Calculations on CHCCCHCHC on the (211) surface of rhodium precovered with 5.6 oxygen atoms per nm² (cell cross-section 1.07 nm^2) with rev-vdW-DF2 (remark: this method missed its lab check on clean surfaces; the layer rearranges into a higher form than its reference, and a lower one may exist; the search may have missed a lower arrangement of the layer) yield a ΔE_form (ref. CH₄(g) and H₂(g)) of 6.99 eV and a change in E_ads with respect to the pristine surface (positive = less strongly bound) of 1.13 eV.